Calculated properties

SrCaTe2 [R-3m] was studied in r²SCAN+rVV10, where its bulk modulus B_0 equals 39 GPa.